We ran PBE on K<sub>4</sub>ZnAsP (R3m, rhombohedral) (remark: doubtful) and found that its average high-frequency dielectric constant is 4.888.